Calculated properties

Within binary-encounter-Bethe (BEB) theory on G0W0 levels//ωB97X-D3(BJ), gaseous B(NH2)3 (name: triaminoborane) (remark: not checked against measurements) is found to have an electron kinetic energy at the ionisation cross-section peak (E_peak) of 76 eV. Within LAK on r2SCAN geometries, an In atom (bonded to 5 O; to 6 O without the defect; 3.14 Å from the defect) at an O vacancy holding two H (charge 0; as two H on metals; the missing O was bonded to 3 Ga; nearest metals Ga at 1.9 Å, Ga at 1.9 Å, Ga at 2.1 Å, Ga at 3.1 Å and Ga at 3.6 Å) in amorphous indium gallium oxide with an atomic In:Ga ratio of 1:5 (remark: such values missed their lab check, which had only other elements; a learned potential made the glass) is found to have a nuclear quadrupole interaction constant C_Q(¹¹⁵In) of -275 MHz.